bond-breaking step that turns adsorbed AlH3 into adsorbed AlH2 plus hydrogen adatom on Al/Co-terminated CoAl(110)
functional: r2SCAN+rVV10//rev-vdW-DF2
remark: the same calculation in rev-vdW-DF2 missed its lab check; the slab's lower magnetic state isn't used
activation barrier relative to the adsorbed reactant: 0.02 eV
transition-state energy relative to the gas-phase reactant: -4.14 eV

vacancy of As in free-standing monolayer arsenene (buckled honeycomb)
functional: r2SCAN+rVV10
remark: depends on the cell's size; not checked against measurements
energy of formation when neutral, from solid arsenic: 2.01 eV
formation energy when neutral (with As from the monolayer itself): 2.10 eV

low-density a-InGaZnO4 (ρ = 4.75 g/cm³), Zn atom (bonded to 4 O at 1.90 to 2.07 Å), defect-free, melt-quenched sample 6
functional: LAK on r2SCAN geometries
remark: such values missed their lab check; a learned potential made the glass
⁶⁷Zn quadrupole coupling C_Q (eQV_zz/h): 23.4 MHz

gaseous RhCp(C2Me2)(CO), name: (2-butyne)(carbonyl)(cyclopentadienyl)rhodium
functional: binary-encounter-Bethe (BEB) theory on Hartree-Fock orbitals with an ωB97M-V threshold
remark: not checked against measurements; Hartree-Fock's electronic state may differ from DFT's
Maxwellian electron-impact ionization rate coefficient at Te = 2 eV: 1.3e-15 m³/s
Maxwellian electron-impact ionization rate coefficient at Te = 3 eV: 7.6e-15 m³/s
Maxwellian electron-impact ionization rate coefficient at Te = 5 eV: 4.1e-14 m³/s
Maxwellian electron-impact ionization rate coefficient at Te = 10 eV: 2e-13 m³/s

non-crystalline SiO2 with 4.1 surface OH groups per square nanometer, reaction O-H* + HfI4 → O-HfI3* + HI at a full inhibitor layer of (dimethylamino)trimethylsilane (bound by SiMe3(NMe2) + H* → SiC3H9* + C2H7N; 2.8 per nm²), less one molecule per cell,, cell footprint 1.45 nm²
functional: HSE06-D3(BJ)//r2SCAN+rVV10
remark: not checked against measurements; one patch of a glass that a learned potential made; the slab has a lower form
ETS relative to the separated reactants: -0.28 eV
reaction barrier from the adsorbed state: 0.74 eV
change in transition-state energy due to the inhibitor (inhibited − uninhibited, most favorable site on each): 0.66 eV
ΔE, separated reactants → adsorbed products: -0.68 eV
overall energy change of reaction from isolated reactants to isolated products: -0.22 eV

SiO adsorbed on Ir(111)
functional: optB88-vdW//rev-vdW-DF2
remark: the same calculation in rev-vdW-DF2 missed its lab check on binding energies
ΔG of adsorption at 200 °C and a pressure of 10 Pa, harmonic adsorbate model: -1.67 eV
ΔG of adsorption at 300 °C and a pressure of 10 Pa, harmonic adsorbate model: -1.43 eV
ΔG of adsorption at 400 °C and a pressure of 10 Pa, harmonic adsorbate model: -1.20 eV

gas-phase ion-pair formation e⁻ + nPrSH → CH3CH2CHSH⁺ + H⁻ + e⁻, parent molecule: 1-propanethiol
functional: r2SCAN-D4//ωB97X-D3(BJ)
remark: not checked against measurements
minimum energy thermochemically required for the reaction at 0 K: 9.87 eV

B in place of one Si atom 4.5 Å below the Si-terminated hexagonal MoSi2(10-11) surface
functional: rev-vdW-DF2
perpendicular height of boron measured from the outermost atoms of the clean surface: -4.53 angstrom
distance of B from the ideal lattice position: 0.04 angstrom
shortest B–Si distance: 2.42 angstrom
shortest B–Mo distance: 2.54 angstrom
AIM atomic charge q_B: -0.54 e
largest host-lattice atomic displacement u_max: 0.18 angstrom

otherwise Cl-covered Ge(001) with a (2×1) reconstruction, reaction B2H6(g) → BH3* + BH3(g) (dissociative adsorption) at the two atoms of one dimer (bare Ge and bare Ge), cell cross-section 2.56 nm² parallel to the surface
functional: HSE06-D3(BJ)//r2SCAN+rVV10 with a ωB97M-V cluster correction
remark: r2SCAN+rVV10 missed its lab check on barriers; the products lie above the transition state; the saddle covers only part of the step
energy barrier measured from the adsorbed state: 1.01 eV
ETS relative to separated reactants: 0.44 eV
energetic span δE, max(Ej − Ei) with state j after state i, desorption included: 1.20 eV

metal-ferroelectric-metal stack of (001)-oriented P4mm PbTiO3 and Pt(001) electrodes at zero bias, 13 cation planes thick, ending in TiO2, fcc Pt strained to fit the film, abrupt single-domain model, at the interface that the polarization points toward
functional: r2SCAN+rVV10
remark: not checked against measurements
interfacial O–Pt contact density (O in the film, Pt in the electrode): 13.3 per nm²
closest O(film)···Pt(electrode) contact: 2.42 angstrom
avg. contact length, film O to electrode Pt: 2.42 angstrom
interfacial Ti–Pt contact density (Ti in the film, Pt in the electrode): 26.6 per nm²
closest Ti(film)···Pt(electrode) contact: 2.81 angstrom
avg. contact length, film Ti to electrode Pt: 2.81 angstrom

gas-phase reaction BCl2(NEtMe) → BCl(NEtMe) + Cl
functional: ωB97M-V//PBE0-D3(BJ)
remark: not checked against measurements
BDE at 298 K: 511.8 kJ mol⁻¹
reaction Gibbs energy, ΔrG, at T = 298 K and p = 1 bar: 469 kJ mol⁻¹
reaction Gibbs energy, ΔrG, at T = 500 K and p = 1 bar: 439 kJ mol⁻¹
reaction Gibbs energy, ΔrG, at T = 700 K and p = 1 bar: 410 kJ mol⁻¹

amorphous In-Zn-O with In:Zn = 1:1, O atom (bonded to 2 In and 2 Zn; 3.19 Å from the defect) at interstitial H (charge -1; as a hydroxyl; nearest metals Zn at 2.5 Å, Zn at 2.5 Å, Zn at 2.6 Å, In at 2.6 Å and In at 2.6 Å)
functional: DFT-r2SCAN
remark: not checked against measurements; a learned potential made the glass; metals trap two of the electrons, and in HSE06 such forms are almost never as stable as charge +1; without the cell's charged background, about 0.2 eV higher per unit of positive charge; with the core hole its sign may differ
initial-state ΔBE(O 1s) vs. the O mean in the defect-free film: -0.04 eV
O 1s binding energy shift without final-state effects, relative to the same atom in the absence of the defect: -0.28 eV

CaSi2 in R-3m, Si vacancy, the 6c Si site whose nearest neighbor is Si at 2.38 Å
functional: PBEsol + defect scattering theory
remark: not checked against measurements
average residual resistivity per at.% over crystal directions, dilute limit: 66.5 μΩ cm per at.%

the reaction Ru(cod)(CO)3* → Ru(CO)3* + cod* on Ru(0001), cod: 1,5-cyclooctadiene
functional: RPBE//rev-vdW-DF2
remark: a ligand is bound by another atom than usual
activation barrier relative to the adsorbed reactant: 2.21 eV

bare W(110), (cyclopentadienyl)tris(dimethylamido)hafnium adsorbed, 1.13 nm² cell
functional: transition-state theory on rev-vdW-DF2//r2SCAN+rVV10
remark: this method missed its lab check on desorption; crowded by its periodic images; the adsorbed molecule has a nearly broken bond
Arrhenius E_des for intact molecular desorption at 250 °C: 3.56 eV
lg(k_des/s⁻¹), molecular desorption, T = 150 °C: -20.8
lg(k_des/s⁻¹), molecular desorption, T = 250 °C: -12.7
lg(k_des/s⁻¹), molecular desorption, T = 350 °C: -7.2
lg(k_des/s⁻¹), molecular desorption, T = 450 °C: -3.3

pristine cobalt (0001) substrate, Cl atom (bonded to 3 Co of the surface; one of 2 alike) of reacted MoOCl4 (split into Cl2MoO (on Co) and 2 × Cl (on Co)), adsorption density 1.19 nm⁻²
functional: r2SCAN ΔSCF on r2SCAN+rVV10 geometries
remark: not checked against measurements; other products may be lower
chemical shift of the chlorine 2p3/2 binding energy relative to chlorine bonded to molybdenum in MoOCl4 vapour, corrected by adding the work function of the adsorbate-free surface: -2.19 eV
initial-state contribution to the Cl 2p3/2 core-level shift relative to Cl bonded to Mo in gas-phase MoOCl4, with the work function of the adsorbate-free surface added: 0.20 eV
core-hole screening part of the Cl 2p3/2 CLS relative to Cl bonded to Mo in an isolated MoOCl4 molecule, with the pre-adsorption surface work function added to the binding energy: -2.39 eV

boron carbide (B4C) in Cm, point defect Cl_C, at the 2a Wyckoff position with 4 B nearest neighbours, average distance 1.56 Å
functional: G0W0@r2SCAN + r2SCAN relaxation energies
remark: an unsure finite-size correction; the host's gap may be too narrow; not converged with the cell's size; not checked against measurements
(+2/+3) level relative to the valence band maximum: 0.64 eV

Si(001)-(2×1)-H surface with the in-plane lattice strained −1.5% from its unstrained value, reaction SiH4(g) + H* → SiH3* + H2(g) (exchange with a surface group; the molecule's Si atom gives one of its own H atoms to the leaving group, and takes the surface's) at a surface Si atom, cell cross-section 2.29 nm² parallel to the surface
functional: ωB97M-V//r2SCAN+rVV10 with a CCSD(T) cluster correction
remark: not checked against measurements
energy barrier measured from the adsorbed state: 2.62 eV
ETS relative to separated reactants: 2.37 eV
Eb,rev referenced to the adsorbed products: 2.56 eV
energetic span δE, max(Ej − Ei) with state j after state i, desorption included: 2.62 eV

amorphous HfSiO4, one Ne atom, at one cell's lowest site, centred 2.74 Å from the nearest atom of the undisturbed glass, closest contact Ne to O 2.75 Å
functional: rev-vdW-DF2 on r2SCAN+rVV10 geometries
remark: not checked against measurements; a learned potential made the glass
solution energy E_sol (gas-phase reference, negative = bound): -0.04 eV

hexafluoroacetylacetone (enol) adsorbed on a free sheet of graphene, molecular adsorbate, areal density 0.77 nm⁻²
functional: RPBE-D3//r2SCAN+rVV10
remark: not checked against measurements
E_slab+ads − E_slab − E_ads,free: -0.41 eV

cubic boron nitride, point defect Ge_B
functional: DFT-r2SCAN
remark: this charge state isn't settled
dNN(Ge–N) at q = 0: 1.78 angstrom
off-center distance of the Ge dopant, charge state 0: 0.17 angstrom

Ga2O3 in the amorphous state, Ga atom (bonded to 6 O; to 5 O without the defect; 3.80 Å from the defect) at an O vacancy (charge 0; the missing O was bonded to 3 Ga; nearest metals Ga at 1.7 Å, Ga at 1.9 Å, Ga at 3.1 Å, Ga at 3.2 Å and Ga at 3.7 Å)
functional: DFT-r2SCAN
remark: such values missed their lab check; a learned potential made the glass; includes a lasting rearrangement of the glass
⁷¹Ga NMR quadrupolar coupling parameter C_Q: 13.3 MHz
EFG asymmetry parameter η: 0.08

Ta(NMe2)5 adsorbed on bare monoclinic ZrO2(-111), coverage 0.75 per nm², intact
functional: r2SCAN+rVV10
remark: partly dissociated, with a bond stretched by over 18%
substrate deformation energy E_def,sub: 1.52 eV
adsorbate deformation energy: 3.93 eV
adsorbate-surface interaction energy E_int at the adsorbed geometry: -7.80 eV
Ec^nl contribution to E_ads: -1.23 eV

two-atom system of uncharged B and Pt in free space, lowest state found, E(AB) − E(A) − E(B)
functional: scalar-relativistic r2SCAN
remark: not checked against measurements
V(r = 0.2 Å): 6190.5 eV
V(r = 0.25 Å): 3799.2 eV
V(r = 0.3 Å): 2491.7 eV
V(r = 0.35 Å): 1689.7 eV
V(r = 0.4 Å): 1174.7 eV
V(r = 0.45 Å): 838.1 eV